Simulation summary

cubic lanthanum lutetium aluminum oxide (La$_{3}$LuAl$_{4}$O$_{12}$) (Im-3m) / MACE-MPA-0 (machine-learned potential) (remark: doubtful: the cell and its end members may not have kept one structure) / mixing energy relative to LaAlO$_{3}$ and LuAlO$_{3}$ in the Pm-3m structure 8.711 meV/atom